Calculated properties

According to revPBE, the (1 0 0) face of AgCu2Sn (#31) (film 6.7 angstroms in thickness) has a work function of 4.33 eV.